Calculated properties

At the rev-vdW-DF2//r2SCAN+rVV10 level, the etch step (*Si)2(*SiF)Si• + CH3Cl(g) → (*Si)2(*SiF)SiCl + CH3(g) (the dangling bond taking Cl from CH3Cl) on F-terminated Si(100)-(2×1) (one F per dimer atom) (1.18 nm² cell) (remark: r2SCAN+rVV10 missed its lab check on barriers; semilocal DFT tends to lower or remove radicals' barriers) shows an activation energy from the adsorbed state of 0.25 eV, an E(TS) − E(separated reactants) of -0.12 eV, an activation energy of the reverse reaction starting from the adsorbed products of 0.29 eV and an overall activation energy (maximum energy rise from any state to any later state, desorption included) of 0.25 eV. According to r2SCAN+rVV10, the etch step (*N)3SiF + HF(g) + NH3(g) → (*N)2SiF2 + *NH + NH3(g) (HF breaking the Si-N back bond, with NH3 as the proton's relay) on non-crystalline Si3N4 with surface concentrations [NH2] = 4.3 nm⁻² and [NH] = 4.3 nm⁻² (at the Si that starts bonded to F at 1.61, N at 1.74, N at 1.74 and N at 1.75 Å, whose 1.74 Å bond breaks, 1.16 nm² cell) (remark: this method missed its lab check on barriers; a higher saddle may lie on the way; its edge-sharing tetrahedra may be unusually reactive; one patch of a glass that a learned potential made; one site of one small amorphous model; the surface is metastable, as it has a lower form) has an activation energy from the adsorbed state of 2.11 eV, an E(TS) − E(separated reactants) of 0.62 eV and an activation energy of the reverse reaction starting from the adsorbed products of 2.11 eV. At the r2SCAN+rVV10 level, the reaction O-SiHMe2* + H → O-SiMe2* + H2 (hydrogen abstraction by a radical; following O-H* + SiH2Me2 → O-SiHMe2* + H2; the grafted Si is bonded to one O of the surface) on (101)-oriented alpha-cristobalite SiO2 with a silanol number of 4.9 OH/nm2 (all single silanols) (1.63 nm² cell) (remark: not checked against measurements; no saddle was found) shows an activation barrier (from the start of the path) of 0.00 eV and an overall activation energy (maximum energy increase from any state to any later state, including desorption) of 0.04 eV. According to optB88-vdW//r2SCAN+rVV10, the reaction Mo(NMe2)3* + H2 → MoH(NMe2)2* + HNMe2 on O-Mo(NMe2)3* on amorphous Al2O3 (7.2 OH nm⁻²) formed from Mo(NMe2)4 and O-H* by HNMe2 elimination (1.11 nm² cell) (remark: not checked against measurements; a spin crossing wasn't calculated; a structure isn't fully relaxed; its electronic state is in doubt; one patch of a glass that a learned potential made; the path was followed in a higher electronic state; the precursor's own reaction is doubtful; the slab has a lower form) has an activation barrier from the adsorbed state of 0.62 eV. According to r2SCAN+rVV10, the reaction PH2* + H* → PH* + H2(g) (elimination from an adsorbed fragment; the group's H leaves with the other site's H) at the two atoms of one dimer (Ge-PH2 and Ge-H) on H/Si(001)-(2×1), H-covered everywhere but the reaction site (2.36 nm² cell) (remark: not checked against measurements; a spin crossing wasn't calculated) has a reaction barrier of 2.12 eV and an overall activation energy, largest rise from any state to a later one, with desorption included of 2.12 eV. According to r2SCAN+rVV10, the reaction [C6H3N3]H* + RuO4 → [C6H3N3]ORuO2(OH)* at a full inhibitor layer of benzotriazole (bound by benzotriazole → C6H4N3* + ½ H2; 5.0 per nm²), less one molecule per cell, on clean TiN(100) surface (1.78 nm² cell) (remark: not checked against measurements; the adsorbed precursor is ionized, so this holds only at about one per cell) has an activation barrier from the adsorbed state of 0.99 eV.